Simulation summary

Compound; Space group; System; Method; Remark; ¹⁸³W anisotropic HFCC (A∥ − A_iso)/2 [MHz]
HfZrO4; Pc; C on O's site next to W on Hf's site, polar orthorhombic phase, Hf and Zr in alternate (001) planes, charge -1, spin 1/2, on the O site with 1 Hf and 2 Zr at a mean 2.11 Å, about C1 symmetry, nucleus: W with 1 C at 1.79 Å and 5 O at 2.02 to 2.35 Å, part of the defect and with the most spin; DD-PBE0 on HSE06 geometries; "transition-metal guests' couplings missed their lab check; the orbital term is left out, and may be large; the isotropic part lacks core polarization"; -29.1